Crystal & Symmetry & Method & Result \\
\hline
B2CaO8Si2 & Pnma & r²SCAN shifted to the HSE06 gap & photon energy at which the direct absorption coefficient reaches 1 μm⁻¹ 8.48 eV; calculated absorption onset relative to the band gap 0.81 eV; photon energy at which the direct absorption coefficient reaches 10 μm⁻¹ 9.04 eV; α_dir(589 nm) 0.00 per μm; ideal PCE at 0.5 μm absorber thickness (direct transitions only) 0.0 % \\
BaCa3Ni & Pm-3m & r2SCAN meta-GGA & small-sphere absorption in water over the 400–700 nm range 37 μm²/μm³; small-sphere absorption in water over the 700–1350 nm range 8.1 μm²/μm³ \\
MgV3(SO4)6 & P1 & r²SCAN+U shifted to the HSE06 gap & calculated absorption onset relative to the band gap 0.01 eV; photon energy at which the direct absorption coefficient reaches 10 μm⁻¹ 1.94 eV; α_dir(589 nm) 18 per μm; ideal PCE at 0.5 μm absorber thickness (direct transitions only) 15.6 % \\
pyrochlore O7Rh2Y2 & - & r2SCAN meta-GGA & shear modulus G 93.6 GPa; Young modulus 244 GPa; Poisson's ratio ν 0.31; density 6.36 g/cm³; bulk modulus 209 GPa; elastic anisotropy (universal index) 0.00 \\
HI2 & C2/m & HSE06 hybrid DFT & calculated bandgap energy 0.00 eV \\
LaNi4Si2Sr & P-6m2 & r2SCAN meta-GGA & electric field gradient (EFG) V_zz at strontium nuclei -9.86 ×10²¹ V/m²; electric field gradient asymmetry η at the strontium nucleus 0.00; unsigned quadrupole coupling constant (QCC) of Sr 72.7 MHz; highest-frequency Sr NQR line 12.1 MHz; electric field gradient (EFG) V_zz at lanthanum nuclei -18.4 ×10²¹ V/m²; electric field gradient asymmetry η at the lanthanum nucleus 0.00 \\
Ra2Pb3O8 & C2/m & r2SCAN meta-GGA & mean Ra Bader volume 31.1 Å³; mean Pb Bader volume 14.7 Å³; mean O Bader volume 16.7 Å³ \\
Mo5SiTa6 & Immm & r2SCAN meta-GGA & Ta–Mo nearest-neighbor distance 2.73 Å; Ta–Si nearest-neighbor distance 2.80 Å \\
CaCuF6Sr & P-31c & r2SCAN meta-GGA & magnetic moment 0.11 μB per atom \\
NiPd5 & R32 & r2SCAN meta-GGA & avg. Bader charge (Ni) 0.41 e; avg. Bader charge (Pd) -0.08 e \\
MoNbO4 & Cmmm & r²SCAN+U shifted to the HSE06 gap & refractive index extrapolated to infinite wavelength 2.57; high-frequency relative permittivity 6.61; index of refraction at 589 nm 2.99; zero-frequency electronic birefringence Δn(0) 0.453; birefringence value (Δn) at λ = 589 nm 0.820; photon energy at which the direct absorption coefficient reaches 1 μm⁻¹ 1.85 eV \\
Ba7Bi2O2Zn & I4/mmm & HSE06 hybrid DFT & maximum absolute site-projected moment within Zn spheres 0.51 μ_B \\
AgS6Ta3 & P63/mcm & r2SCAN meta-GGA & ε_1 at 633 nm 8.5; dielectric loss factor ε″ at 633 nm wavelength 1.5 \\
As2BrO10Y5 & C2/m & r2SCAN meta-GGA & electron effective mass at 4° from the normal to the ab plane 0.94 mₑ; effective electron mass in the b direction 1.2 mₑ; conduction-band effective mass at 4° from the a axis 5.5 mₑ \\
BaY2Se4 & Cmcm & r²SCAN + spin-orbit coupling & spin-splitting energy ΔE (VB) 0.00 meV; valence-band spin-splitting coefficient α 0.00 eV Å; spin splitting of the conduction band 0.00 meV; conduction band spin splitting parameter α_c 0.00 eV Å \\
Al4La6Pt13 & Im-3m & r2SCAN meta-GGA & unscreened intraband plasma energy 2.05 eV; lowest plasmon energy ħω_pl 12.55 eV; quasi-static Q_LSPR (−ε_1/ε_2) at 633 nm 0.23; solar absorptance of an opaque sample 43 %; visible light transmittance of a 10 nm film 32 %; mean ε2 over 800–2500 nm (interband only, no Drude term) 45 \\